| compound | symmetry | theory | remark | ratio of bulk modulus to shear modulus | longitudinal sound velocity [km s⁻¹] | transverse elastic wave velocity v_t [km s⁻¹] | mean sound velocity v_m [km s⁻¹] | Debye temperature T_D [K] | glass limit of κ_lat [W m-1 K-1] |
|---|---|---|---|---|---|---|---|---|---|
| hexagonal Y3Mg3RhIr2 | P-62m, #189 | r²SCAN | metallic, and in good metals electrons carry most of the heat | 2.48 | 4.44 | 2.27 | 2.55 | 277 | 0.67 |
| tetragonal Zr2WGe2 | P4/mbm, #127 | r²SCAN | metallic, and in good metals electrons carry most of the heat | 1.81 | 5.55 | 3.13 | 3.48 | 397 | 0.97 |
| Ca6PdZn5 | Cmmm | r²SCAN | metallic, and in good metals electrons carry most of the heat | 1.85 | 4.18 | 2.34 | 2.61 | 270 | 0.60 |
| Lu(SeO3)Cl | Pnma | r²SCAN | - | 1.89 | 3.93 | 2.19 | 2.44 | 278 | 0.68 |
| K5BrCl4 | C2/m | r²SCAN+rVV10 | - | 1.91 | 3.93 | 2.18 | 2.43 | 230 | 0.47 |
| orthorhombic Pd4AuGa | Cmmm, #65 | r²SCAN | metallic, and in good metals electrons carry most of the heat | 4.95 | 4.12 | 1.64 | 1.86 | 224 | 0.67 |
| MnRh5S | P4/mmm | r²SCAN | metallic, and in good metals electrons carry most of the heat | 2.31 | 5.79 | 3.03 | 3.39 | 419 | 1.1 |
| triclinic FeAl2(PO4)3 | P1, #1 | r²SCAN+U | - | 0.46 | 4.22 | 3.15 | 3.39 | 409 | 0.96 |